Within DFT (r2SCAN), Y3Bi2Te (space group Immm, orthorhombic) is found to have a B0 of 61 GPa.